Computed values

hexagonal BaPtS₃ (P6₃/mmc) / GW (G₀W₀@r2SCAN) / calculated lowest direct bandgap: 2.007 eV